DFT results

purpurite (manganic phosphate), Ti_Mn, 25% Ti substitution | r2SCAN meta-GGA (remark: not the ground state) | net spin magnetisation per cell 13 μ_B | highest spin moment of any atom 4.077 μ_B
orthorhombic Li₅PS₄Cl₂ (Amm2, #38), Bi_S (4-fold site), 6.25% Bi substitution | DFT-LDA (remark: doubtful) | net spin magnetisation per cell 1 μ_B
orthorhombic Sc₂InAl₃N₆ (Pmm2, #25), Hg_Al (site 3 of 3), site fraction 1/12 | r2SCAN+rVV10 | net spin magnetisation per cell 1 μ_B | highest spin moment of any atom 0.176 μ_B
BaAg2TiF8 (P2/m), In substituting for Ti, 1 in 4 | DFT (PBEsol) | net spin magnetisation per cell 1 μ_B | highest spin moment of any atom 0.122 μ_B
tetragonal MgSc₆SnN₈ (P-42m, #111), neutral V_N (next to 3 Sc and 1 Sn), 32-atom simulation cell | r2SCAN meta-GGA | net spin magnetisation per cell 1 μ_B | highest spin moment of any atom 0.104 μ_B
Sr4AuN2I (R-3m), Te substituting for I, 1 in 4 | r2SCAN meta-GGA (remark: doubtful) | net spin magnetisation per cell 0.947 μ_B | highest spin moment of any atom 0.285 μ_B
monoclinic CdZnGeO₄ (Cm, #8), N_O (site 4 of 8), 12.5% N substitution | DFT (PBEsol) (remark: doubtful) | net spin magnetisation per cell 0.250 μ_B | highest spin moment of any atom 0.098 μ_B
tetragonal HgCoC₄N₄Se₄ (I-4, #82), B_C, 25% B substitution | BLYP+U | net spin magnetisation per cell 4 μ_B | highest spin moment of any atom 2.795 μ_B
eulytite-type BGO, Si_Bi, site fraction 1/8 | r2SCAN+D3(BJ)-ATM | net spin magnetisation per cell 1 μ_B | highest spin moment of any atom 0.167 μ_B
trigonal In₂Ga₆Se₇S (P3m1, #156), As_Se (site 3 of 7), site fraction 1/21 | rVV10 (remark: doubtful) | net spin magnetisation per cell 0.116 μ_B | highest spin moment of any atom 0.026 μ_B
rhombohedral K₃WO₃F₃ (R3, #146), Ba_K (site 2 of 3), site fraction 1/12 | r2SCAN+D3(BJ)-ATM | net spin magnetisation per cell 1 μ_B | highest spin moment of any atom 0.139 μ_B
tetragonal BFN (Ba₂FeNbO₆) (P4/mmm, #123), Ti_Nb, site fraction 1/4 | HSE12 (remark: not the ground state) | net spin magnetisation per cell 19 μ_B | highest spin moment of any atom 4.123 μ_B
Ba2CoPtO6 (Fm-3m), Fe substituting for Co, 1 in 4 | HISS (remark: not the ground state) | net spin magnetisation per cell 21 μ_B | highest spin moment of any atom 4.196 μ_B
Ba3SiO5 (I4/mcm), Ru substituting for Si, 1 in 4 | DFT-LDA | net spin magnetisation per cell 2 μ_B | highest spin moment of any atom 1.159 μ_B
HfTi2SiO8 (P2), neutral Ti vacancy (site 2 of 2), 24-atom cell | TASK | net spin magnetisation per cell 4 μ_B | highest spin moment of any atom 0.749 μ_B
GeSb2Te4 (R3m), Ru substituting for Sb (site 2 of 2), 1 in 8 | DFT-LDA (remark: doubtful) | net spin magnetisation per cell 0.009 μ_B | highest spin moment of any atom 0.002 μ_B
tetragonal Sr₂Mn₂OSe₂F₂ (I4/mmm, #139), S_Se, site fraction 1/8 | r2SCAN+rVV10 | net spin magnetisation per cell 0.000 μ_B | highest spin moment of any atom 4.134 μ_B
ScGa3Al3N7 (Cm), Zn substituting for Al (site 2 of 3), 1 in 9 | DFT-LDA | net spin magnetisation per cell 0.951 μ_B | highest spin moment of any atom 0.174 μ_B
tetragonal MgAg₂SnS₄ (P-42m, #111), As_S, site fraction 1/16 | r2SCAN+D3(BJ)-ATM | net spin magnetisation per cell 1 μ_B | highest spin moment of any atom 0.308 μ_B
AlBNP (P3m1), Zn substituting for B, 1 in 9 | r2SCAN meta-GGA (remark: doubtful: the moment doesn't fit the electron count, so bands are partly filled on this k-mesh) | net spin magnetisation per cell 0.553 μ_B | highest spin moment of any atom 0.044 μ_B
orthorhombic potassium tantalum oxide (KTaO₃) (Cmmm, #65), neutral V_O (site 3 of 3), 30-atom simulation cell | r2SCAN meta-GGA (remark: doubtful: the moment doesn't fit the electron count, so bands are partly filled on this k-mesh) | net spin magnetisation per cell 1.502 μ_B | highest spin moment of any atom 0.096 μ_B
spinel GeCu₂O₄ (I4₁/amd, #141), Se_O, site fraction 1/16 | PBEsol+U (remark: doubtful: the moment doesn't fit the electron count, so bands are partly filled on this k-mesh) | net spin magnetisation per cell 1.026 μ_B | highest spin moment of any atom 0.673 μ_B
manganese disulphide (MnS₂), Fe_Mn in a sheet, 25% Fe substitution | optB86b-vdW+U | net spin magnetisation per cell 13.01 μ_B | highest spin moment of any atom 3.833 μ_B
MnSbS2Cl (Pnma), P substituting for S (5-fold site), 1 in 16 | DFT-LDA (remark: not the ground state) | net spin magnetisation per cell 39 μ_B | highest spin moment of any atom 4.687 μ_B